hcp Ru Σ13 (31-40)[0001] symmetric tilt grain boundary containing W, most stable site, solute coverage of 1 atom per 0.83 nm² by r2SCAN => shortest W–Ru interatomic distance involving the solute 2.60 Å, Bader charge of solute W 0.88 e, Voronoi volume of the W solute 14.0 Å³